First-principles data

Q: What does SevenNet-0 (machine-learned potential) give for Ba2CuCl6 [I4/mmm]?
A: The bulk modulus is 33 GPa.